Calculated properties

- reaction C<sub>2</sub>H<sub>2</sub>* + O* → CHC* + OH* on the Mo(321) surface: harmonic transition-state theory on rev-vdW-DF2 (remark: this method missed its lab check on barriers) log10 k<sub>fwd</sub> (s⁻¹ per site, unit coverages) at 200 °C -0.6, log10 k<sub>fwd</sub> (s⁻¹ per site, unit coverages) at 300 °C 1.7, log10 k<sub>fwd</sub> (s⁻¹ per site, unit coverages) at 400 °C 3.4, log10(k<sub>rev</sub>/s⁻¹) at 300 °C, per site at unit coverages 5.2
- scission of surface-bound Ru(PF<sub>3</sub>)<sub>5</sub> into surface-bound Ru(PF<sub>3</sub>)<sub>4</sub> and PF<sub>3</sub> on Ru(0001) predosed with O to 7.5 atoms/nm², 1.59 nm² cell: harmonic transition-state theory on optB88-vdW//rev-vdW-DF2 (remark: the same calculation in rev-vdW-DF2 missed its lab check on clean surfaces' barriers) log10(k<sub>1</sub>/s⁻¹), forward step, T = 200 °C 3.8, log10(k<sub>1</sub>/s⁻¹), forward step, T = 300 °C 5.3, log10(k<sub>1</sub>/s⁻¹), forward step, T = 400 °C 6.4, log10 of the reactive sticking probability at 300 °C, assuming no blocking by the layer -4.6